- N_i point defect near the interface of a-HfO2 on a-InGaZn4O7, 0.6 Å into the amorphous HfO2 from interface 2, bonded to 3 O at charge +5, bonded to 1 Hf + 1 In + 1 O + 1 Zn at charge -1: TASK (remark: one site in one model; includes a wider rearrangement of the stack; the defect moves or rebonds away from this site; not converged with the cell's size; the same calculation in HSE06 missed its lab check) effective correlation energy U (charge 0) -0.46 eV
- gallium vacancy near the interface of an Al2O3 layer on the Ga-terminated GaAs(001) surface, depth 3.2 Å into GaAs from interface 1 (top cation-terminated GaAs(001)/Al2O3 interface), bonded to 4 As: HISS (remark: one site in one model; includes a wider rearrangement of the stack; the defect moves or rebonds away from this site; not converged with the cell's size; the same calculation in HSE06 missed its lab check) effective correlation energy U (charge +2) -0.12 eV, effective correlation energy U (charge +1) 1.10 eV, effective correlation energy U (charge 0) -0.32 eV